First-principles data

crystal  case  functional  remark  result
gaseous ReMe3  name: trimethylrhenium  ωB97M-V//ωB97X-D3(BJ)  -  lowest-energy spin multiplicity 3
gaseous [AgBr]2  -  ωB97M-V//PBE0-D3(BJ)  -  spin multiplicity 2S+1 of the electronic ground state 1
gaseous Mo(O)H⁺  cation of: hydridooxomolybdenum  ωB97M-V//ωB97X-D3(BJ)  -  lowest-energy spin multiplicity 3
gaseous Cr(OH)⁺  cation of: hydroxochromium  ωB97M-V//ωB97X-D3(BJ)  -  lowest-energy spin multiplicity 5
gaseous V(NMe2)3  name: tris(dimethylamido)vanadium  ωB97M-V//ωB97X-D3(BJ)  -  lowest-energy spin multiplicity 3
gaseous YMe  name: methylyttrium  ωB97M-V//ωB97X-D3(BJ)  -  lowest-energy spin multiplicity 1
gaseous MoH5⁻  anion of: molybdenum pentahydride  ωB97M-V//ωB97X-D3(BJ)  -  lowest-energy spin multiplicity 3
gaseous NiCl2(NCMe)⁺  cation of: (acetonitrile)dichloronickel  ωB97M-V//ωB97X-D3(BJ)  spin-contaminated  lowest-energy spin multiplicity 2
gaseous NFCl⁺  cation of: chlorofluoronitrogen  ωB97M-V//ωB97X-D3(BJ)  -  lowest-energy spin multiplicity 1
gaseous Si(NH2)(NMe2)  name: amido(dimethylamido)silicon  ωB97M-V//ωB97X-D3(BJ)  -  lowest-energy spin multiplicity 1
gaseous RhMeCl⁺  cation of: chloro(methyl)rhodium  ωB97M-V//ωB97X-D3(BJ)  -  lowest-energy spin multiplicity 3
gaseous Mg(OEt)⁺  cation of: ethoxomagnesium  ωB97M-V//ωB97X-D3(BJ)  -  lowest-energy spin multiplicity 1
gaseous MoS⁺  cation of: molybdenum monosulfide  ωB97M-V//ωB97X-D3(BJ)  -  lowest-energy spin multiplicity 4
gaseous Mo(OSi(OH)3)2Br2  -  ωB97M-V//ωB97X-D3(BJ)  -  2S+1 (ground state) 3
gaseous NO2⁻  anion of: nitrogen dioxide  ωB97M-V//ωB97X-D3(BJ)  -  lowest-energy spin multiplicity 1
gaseous CrI3⁺  rearranged, cation of: chromium triiodide  ωB97M-V//ωB97X-D3(BJ)  -  lowest-energy spin multiplicity 5